## La2Rh3Si (lanthanum rhodium silicide) [R-3m]
r²SCAN results
average volume of lanthanum atoms by Bader partitioning: 19.4 Å3
average volume of rhodium atoms by Bader partitioning: 19.0 Å3
average volume of silicon atoms by Bader partitioning: 15.2 Å3

## ZrNiRuGa [F-43m]
r²SCAN results
4s orbital population per Ga atom (occupied states): 1.1
Ga 4s-band center vs. EF (occupied states): -7.55 eV
4p orbital population per Ga atom (occupied states): 2.4
Ga 4p-band center vs. EF (occupied states): -3.64 eV

## CsKC2 (cesium potassium carbide) [Pnma]
r²SCAN results
size of the K NMR quadrupolar coupling CQ: 1.77 MHz
highest zero-field quadrupole resonance frequency of the K nuclei: 0.929 MHz
carbon electric field gradient (Vzz): -6.61 ×10²¹ V/m²
EFG asymmetry parameter η at the C site: 0.01

## Mg2Ni3Sn [P63/mmc]
r²SCAN results
absorption cross section per unit volume of a small sphere in water from 400 to 700 nm: 19 μm²/μm³
absorption cross section per unit volume of a small sphere in water from 700 to 1350 nm: 5.3 μm²/μm³

## Ba2Cu2O5 (barium copper oxide) [Pna21]
r²SCAN results
5p orbital population per Ba atom (occupied states): 5.9
centroid of the occupied Ba 5p PDOS (E_VBM = 0): -10.61 eV
3d orbital population per Cu atom (occupied states): 9.0
centroid of the occupied Cu 3d PDOS (E_VBM = 0): -2.96 eV
2p orbital population per O atom (occupied states): 5.1
centroid of the occupied O 2p PDOS (E_VBM = 0): -2.04 eV

## Dy2RuB6 (dysprosium ruthenium boride) [Pbam]
r²SCAN results
imaginary part of the interband dielectric function at 3 eV: 16
imaginary part of the interband dielectric function at 5 eV: 8.7

## intermetallic Zr2AuIn [P4/mmm]
r²SCAN results
zirconium electric field gradient (Vzz): 2.95 ×10²¹ V/m²
EFG asymmetry parameter η at the Zr site: 0.00
size of the Zr NMR quadrupolar coupling CQ: 12.6 MHz
highest zero-field quadrupole resonance frequency of the Zr nuclei: 3.77 MHz
indium electric field gradient (Vzz): -14.3 ×10²¹ V/m²
EFG asymmetry parameter η at the In site: 0.00

## Ba2InGa [P4/mmm]
r²SCAN results
theoretical band gap Eg: 0.00 eV